Computed values

When PF3⁻ formation from gaseous Ir(PF3)4 by electron-induced ion-pair dissociation, leaving Ir(PF3)3⁺ is calculated with ωB97M-V//ωB97X-D3(BJ) (remark: not checked against measurements), the thermochemical onset at 0 K is 9.53 eV. When electron ionization of gaseous Fe(CO)(NO)2 with neutral loss of Fe(CO)(NO) to leave NO⁺ and 2 free electrons is calculated with r2SCAN-D4//ωB97X-D3(BJ) (remark: not checked against measurements), the thermochemical onset at 0 K is 12.14 eV.